Calculated properties

Crystal, Space group, Case, Theory, Remark, Result, experiment
ZnTa₂O₆ (zinc tantalate), "P4₂/mnm, no. 136", "(100) surface, film thickness 7.1 Å", GW (G0W0@r²SCAN), -, calculated E_g 5.90 eV, bulk ZnTa2O6 (Pbcn): band gap 4.36 eV
AmOCl (americium oxychloride), "P4/nmm, no. 129", "(100) surface, film thickness 9.9 Å", PBEsol+SOC, -, net spin moment 1.88 μB per atom, -
TiTaO₄, "P2/c, no. 13", "(010) surface, film thickness 5.6 Å", PBEsol+SOC, doubtful: it includes the strain energy of another functional's geometry, surface formation energy 1.01 J/m², -
Li2MnBr5, Cm, "Ni substituting for Mn, 1 in 4", PBEsol, -, substitutional energy 1.53 eV, -